{"formula": "NaPrS2", "sg": "R-3m", "xc": "r2SCAN shifted to the HSE06 gap", "ordinary refractive index at 589 nm": 2.41, "refractive index at 589 nm for light polarized along c": 2.26}
{"formula": "SnGaPt5", "sg": "P4/mmm, #123", "xc": "r2SCAN", "density of states at the Fermi level with spin-orbit coupling [per eV per atom]": 0.45}
{"formula": "AlGa2PdLa", "sg": "I-4m2, #119", "xc": "r2SCAN", "free-carrier plasma frequency [eV]": 4.58, "rms Fermi velocity ⟨v_F²⟩^(1/2) [×10⁵ m/s]": 6.14, "bulk resistivity × electron mean free path [×10⁻¹⁶ Ω m²]": 15.3, "lowest plasma frequency ω_p [eV]": 4.46, "max. plasma freq. [eV]": 4.82, "resistivity × MFP along the best axis [×10⁻¹⁶ Ω m²]": 13.1}
{"formula": "Sc6CoZn5", "sg": "Cmmm", "xc": "r2SCAN", "C11 [GPa]": 163, "C12 [GPa]": 21.3, "C13 [GPa]": 66.3, "C22 [GPa]": 167, "C23 [GPa]": 61.2, "C33 [GPa]": 124}
{"formula": "K2Mg(SO4)2·2H2O", "sg": "P-1", "xc": "r2SCAN", "m_e* [mₑ]": 0.52}
{"formula": "U2La2Se7", "sg": "Imm2, #44", "xc": "r2SCAN+rVV10", "net spin moment [μB/atom]": 0.36}
{"formula": "CeTlNaF6", "sg": "P-31c, #163", "xc": "r2SCAN", "shortest Ce–F bond length [Å]": 2.17, "shortest Na–F bond length [Å]": 2.31, "shortest Tl–F bond length [Å]": 2.80}
{"formula": "Cs3Cr2Cl9", "sg": "P63/mmc", "xc": "r2SCAN+U+rVV10", "largest magnetic moment from the spin density integrated over an atomic sphere [Bohr magnetons]": 2.68, "energy by which the best altermagnetic configuration is favored over the best non-altermagnetic one [meV per magnetic atom]": -0.9}
{"formula": "Li2Cs2SiO4", "sg": "P-1, #2", "xc": "r2SCAN shifted to the HSE06 gap", "static refractive index n(0)": 1.69, "clamped-ion dielectric permittivity ε(∞)": 2.85, "589 nm refractive index": 1.71, "birefringence in the long-wavelength limit": 0.022, "double refraction for 589 nm light": 0.024, "Abbe number": 53}
{"formula": "Rb8As2Te", "sg": "Immm", "xc": "r2SCAN+rVV10", "energy above the hull (EAH) [meV atom⁻¹]": 0.0, "atomization energy per atom [eV per atom]": 2.02, "theoretical density [g cm⁻³]": 3.62, "formation energy with SOC [eV per atom]": -0.631}
{"formula": "CHO", "sg": "P-1, #2", "xc": "r2SCAN+rVV10", "⟨V_Bader⟩(C) [Å3]": 8.0, "⟨V_Bader⟩(H) [Å3]": 2.2, "⟨V_Bader⟩(O) [Å3]": 16.6}
{"formula": "LuPt2Si2", "sg": "I4/mmm", "xc": "r2SCAN", "calculated energy band gap [eV]": 0.00}
{"formula": "Mn2(PO4)Cl", "sg": "Pna21", "xc": "r2SCAN+U", "shortest P–O bond length [Å]": 1.53, "shortest Mn–O bond length [Å]": 2.09, "shortest Mn–Cl bond length [Å]": 2.48}
{"formula": "CuBSe2", "sg": "Pna21", "xc": "r2SCAN", "average Cu Bader charge [e]": 0.41, "average B Bader charge [e]": 0.78, "average Se Bader charge [e]": -0.59}
{"formula": "PdNi3Hf3As4", "sg": "Pm, #6", "xc": "r2SCAN", "mean atomic volume [A^3/atom]": 16.3}
{"formula": "KRbTe5", "sg": "Cm, #8", "xc": "r2SCAN+rVV10 shifted to the HSE06 gap", "n(589 nm) at 42° from the a axis": 2.01, "real part of the refractive index for E ∥ b at 589 nm": 4.86, "n (λ = 589 nm, E at 15° to c)": 5.05}
{"formula": "CuPd2Ba6", "sg": "C2/m, #12", "xc": "r2SCAN+rVV10", "fractional change in magnetic moment per fractional change in volume": -1.15, "inverse volume compressibility [GPa]": 11.9}
{"formula": "Sn2In3Ba2", "sg": "C2/m, #12", "xc": "r2SCAN", "density of states at the Fermi level with spin-orbit coupling [per eV per atom]": 0.35}
{"formula": "Ga2Zn3Ag7", "sg": "Fmmm, #69", "xc": "r2SCAN", "hyperbolic bandwidth [eV]": 0.00, "average interband dielectric loss factor ε″ over the 800–2500 nm band": 45}
{"formula": "MgSc2Br6", "sg": "C2/m", "xc": "HSE06", "largest absolute integrated magnetization in any Sc atomic sphere [Bohr magnetons]": 0.57}
{"formula": "Au2Sr3Ge2", "sg": "C2/m, #12", "xc": "r2SCAN", "average interband dielectric loss factor ε″ over the 800–2500 nm band": 17}
{"formula": "Fr2B12H12", "sg": "Fm-3, #202", "xc": "r2SCAN", "energy above the hull (EAH) [meV atom⁻¹]": 0.0, "theoretical density [g cm⁻³]": 2.59, "formation energy with SOC [eV per atom]": -0.415}
{"formula": "Ag4Mg2La", "sg": "I4/mmm, #139", "xc": "r2SCAN", "ε_2^inter(3 eV)": 7.0, "ε_2^inter(5 eV)": 5.1}
{"formula": "K2YNpO6", "sg": "Fm-3m", "xc": "r2SCAN", "average K Bader charge [e]": 0.86, "average Y Bader charge [e]": 2.26, "average Np Bader charge [e]": 2.94, "average O Bader charge [e]": -1.15}
{"formula": "Ti2Mn2LaSr3O12", "sg": "P1, #1", "xc": "r2SCAN+U", "shear modulus G [GPa]": 95.0, "modulus of elasticity in tension [GPa]": 242, "negative ratio of transverse to axial strain": 0.27, "theoretical density [g cm⁻³]": 5.65, "inverse volume compressibility [GPa]": 176, "universal elastic anisotropy index": 0.11}
{"formula": "PuCaTlBr6", "sg": "P-31c, #163", "xc": "r2SCAN+rVV10", "J_s [T]": 0.18}
{"formula": "Al2Cu3Ca", "sg": "Cmcm, #63", "xc": "r2SCAN", "ε_2^inter(0.5 eV)": 75, "ε_2^inter(0.75 eV)": 45, "ε_2^inter(1 eV)": 33, "ε_2^inter(1.25 eV)": 32, "ε_2^inter(1.5 eV)": 23, "ε_2^inter(2 eV)": 18}
{"formula": "Zn5PdLa6", "sg": "Cmmm, #65", "xc": "r2SCAN", "mean atomic volume [A^3/atom]": 26.2}
{"formula": "Zn2Pd8Mn", "sg": "Immm, #71", "xc": "r2SCAN", "shortest Pd–Zn bond length [Å]": 2.56, "shortest Mn–Pd bond length [Å]": 2.69}
{"formula": "V3Sr4O10", "sg": "Immm, #71", "xc": "r2SCAN+U", "g(E_F) [per eV per atom]": 0.13}
{"formula": "Co(NH3)2Cl2", "sg": "C2/m", "xc": "r2SCAN+U+rVV10", "average Co Bader charge [e]": 1.29, "average N Bader charge [e]": -1.18, "average H Bader charge [e]": 0.42, "average Cl Bader charge [e]": -0.73}
{"formula": "Al2TaTi5", "sg": "Pbam, #55", "xc": "r2SCAN", "C11 [GPa]": 234, "C12 [GPa]": 18.0, "C13 [GPa]": 102, "C22 [GPa]": 240, "C23 [GPa]": 106, "C33 [GPa]": 169}